{"compound": "MgZnSe2", "space_group": "No. 115", "system": "point defect C_Mg, an ordered alloy, with the pure elements as reservoirs", "method": "r2SCAN+rVV10 with HSE06 band edges", "remark": "not checked against measurements", "formation energy with the Fermi level at midgap [eV]": 7.80, "most stable charge state with the Fermi level at midgap [e]": 0.00}
{"compound": "Al8SbAs7", "space_group": "F-43m", "system": "Si on As's site, an ordered alloy, on the 4b site with 4 Al neighbours at a mean 2.48 Å, with the pure elements as reservoirs", "method": "r2SCAN with HSE06 band edges", "remark": "not checked against measurements", "formation energy with the Fermi level at midgap [eV]": 1.94, "most stable charge state with the Fermi level at midgap [e]": -1}